* CsK5P2 (space group P3m1): r2SCAN-L calculated energy gap 0.33 eV
* C6H3Cl3 (space group C2/c, No. 15), under 1 GPa: r2SCAN+D3(BJ) calculated energy gap 3.65 eV
* AgPtB (space group P-3m1, No. 164): HSE12s calculated energy gap 0.00 eV
* Li2MnCl4 (space group I-42m, No. 121): DFT-HSE06 calculated energy gap 5.67 eV
* Fe3CoN4 (space group P-43m, No. 215), biaxial ε∥ = +0.5%, (001) plane: OFR2 calculated energy gap 0.00 eV
* TaNb2VN4 (space group Pmm2, No. 25), under 6 GPa: PBE0 calculated energy gap 0.00 eV
* Mg3TeSe2 (space group Immm, No. 71): RS-DDH calculated energy gap 1.60 eV
* NiInSn (space group P4mm, No. 99), under 4 GPa: SCAN calculated energy gap 0.00 eV